Computed values

With DFT (r2SCAN), we obtain for WSrN3 (P1) a density of 7.25 g/cc, an E_hull (compound itself excluded from the hull) of 53 meV/atom and an energy of cohesion of 5.64 eV atom⁻¹.
With r²SCAN+rVV10, we obtain for Rb2P2S6 (Immm) a density of 2.65 g/cc, an E_hull (compound itself excluded from the hull) of -62 meV/atom and an energy of cohesion of 3.54 eV atom⁻¹.
Calculations on RuB (F-43m) with DFT (r2SCAN) yield a density of 7.29 g/cc, an E_hull (compound itself excluded from the hull) of 830 meV/atom, an energy of cohesion of 5.75 eV atom⁻¹ and a DOS at the Fermi level of 0.58 per eV per atom.
With DFT (r2SCAN), we obtain for Fe2TcAl (Fm-3m) a density of 7.60 g/cc, an E_hull (compound itself excluded from the hull) of 164 meV/atom, an energy of cohesion of 4.90 eV atom⁻¹ and a DOS at the Fermi level of 0.57 per eV per atom.
With DFT (r2SCAN), we obtain for Pd2YO4 (I4_1/a) a density of 7.35 g/cc, an E_hull (compound itself excluded from the hull) of -20 meV/atom, an energy of cohesion of 5.19 eV atom⁻¹ and a DOS at the Fermi level of 0.34 per eV per atom.
Calculations on NiAs-type NiTe (P63/mmc) (no spin) with DFT (r2SCAN) yield a density of 8.47 g/cc, an energy of cohesion of 3.61 eV atom⁻¹ and a DOS at the Fermi level of 0.657 per eV per atom. In the lab, NiTe (NiAs type, P63/mmc) shows a density of 8.08 g/cm³ (powder, pycnometry). In the lab, NiTe (P63/mmc) shows a cohesive energy of 660 kJ/mol (heats of formation).
Calculations on ScP5 (P2_1/m) with r²SCAN+rVV10 yield a density of 2.99 g/cc, an E_hull (compound itself excluded from the hull) of 25 meV/atom and an energy of cohesion of 4.20 eV atom⁻¹.
Calculations on spinel Rh2MgO4 with DFT (r2SCAN) yield a density of 6.26 g/cc, an E_hull (compound itself excluded from the hull) of -8 meV/atom and an energy of cohesion of 4.92 eV atom⁻¹.
Calculations on MoNpBa2O6 (C2/m) with r²SCAN+U yield a density of 7.65 g/cc.
With DFT (r2SCAN), we obtain for Ti4CuN2 (Cmcm) a density of 5.60 g/cc, an E_hull (compound itself excluded from the hull) of 0 meV/atom, an energy of cohesion of 5.85 eV atom⁻¹ and a DOS at the Fermi level of 0.49 per eV per atom.
Calculations on V3CaO8 (C2/m) with r²SCAN+U yield a density of 3.34 g/cc and an E_hull (compound itself excluded from the hull) of 18 meV/atom.
With DFT (r2SCAN), we obtain for Fe3Zn2 (R-3m) a density of 7.19 g/cc, an E_hull (compound itself excluded from the hull) of 189 meV/atom, an energy of cohesion of 3.22 eV atom⁻¹ and a DOS at the Fermi level of 0.65 per eV per atom.
Calculations on Cu6Ca2As5 (I4/mmm) with DFT (r2SCAN) yield a density of 6.25 g/cc, an E_hull (compound itself excluded from the hull) of 23 meV/atom, an energy of cohesion of 3.65 eV atom⁻¹ and a DOS at the Fermi level of 0.22 per eV per atom.
With DFT (r2SCAN), we obtain for cubic perovskite NbBaO3 a density of 6.70 g/cc, an E_hull (compound itself excluded from the hull) of -21 meV/atom and an energy of cohesion of 6.51 eV atom⁻¹.
Calculations on Tl2FeLa6 (C2/m) with DFT (r2SCAN) yield a density of 7.56 g/cc, an E_hull (compound itself excluded from the hull) of 40 meV/atom, an energy of cohesion of 3.85 eV atom⁻¹ and a DOS at the Fermi level of 0.71 per eV per atom.
With DFT (r2SCAN), we obtain for Al3MnTa2 (Cmcm) a density of 9.05 g/cc, an E_hull (compound itself excluded from the hull) of -47 meV/atom, an energy of cohesion of 5.36 eV atom⁻¹ and a DOS at the Fermi level of 0.33 per eV per atom.